First-principles data

* calcium platinum germanide (Ca₂PtGe₃) [Cm]: r2SCAN interband ε_2 at 0.5 eV 26, interband ε_2 at 0.75 eV 31, interband ε_2 at 1 eV 26, interband ε_2 at 1.25 eV 30, interband ε_2 at 1.5 eV 23, interband ε_2 at 2 eV 22